Simulation summary

1. B substituting for Si at the tetragonal WSi2(110)/N-terminated TiN(111) coincidence interface, 0.71 nm² of interface per solute atom, surface cell ratio 4:9, relative rotation 0.2°, residual TiN strain 1.2% / 0.4%: DFT (r2SCAN) (remark: not checked against measurements; an idealized interface, with no sites tried inside the TiN) free-surface segregation energy from a substitutional site in bulk WSi2 (negative if bound) (solute on the WSi2 fracture surface) -1.23 eV